Simulation summary

Calculations on tetragonal ZnSn₂CuO₄ [P4mm] with rVV10 yield a ΔH_f of -1.15 eV per atom.

Calculations on orthorhombic Zn₂CdS₃ [Imm2] (ε_biax = +0.5% in the (100) plane) with DFT-PBE yield a mean atomic volume of 22.1 A^3/atom.